Calculated properties

a-InGaZnO (In:Ga:Zn = 4:2:3), 12 non-hydroxyl O atoms (those within 4 Å of the defect) at interstitial H (charge -1; as a hydroxyl; nearest metals In at 2.3 Å, In at 2.5 Å, Zn at 2.5 Å, In at 2.6 Å and In at 2.8 Å) / r2SCAN (remark: not checked against measurements; a learned potential made the glass; metals trap two of the electrons, and in HSE06 such forms are almost never as stable as charge +1; without the cell's charged background, about 0.2 eV higher per unit of positive charge) / mean initial-state O 1s binding-energy shift (relative to the same atoms without the defect) 0.07 eV
gaseous AlBr3(OMe2)⁺, doublet, cation of: tribromo(dimethyl ether)aluminium / ωB97X-D3(BJ) / largest Br-Al-O angle 112 degrees
fluorine interstitial defect in amorphous In-Ga-Zn oxide of metal composition In:Ga:Zn = 5:1:6, site of a threefold-coordinated fluoride anion at charge -1, F bound to Zn at 2.07 and 2.11 Å and In at 2.20 Å, E_F at the bottom of the conduction band, ½F2 reference / DD-PBE0 (remark: a learned potential made the glass; not checked against measurements; one site in one model) / formation energy (charge -1) -3.50 eV
clean (100)-oriented TiN surface, reaction BuCHCH2 → C6H11* + H* (by C-H scission, on the surface's metal atoms; BuCHCH2 = 1-hexene), cell footprint 1.16 nm² / RPBE//r²SCAN+rVV10 (remark: not checked against measurements) / reaction energy (from the separated reactants to the adsorbed products) 1.07 eV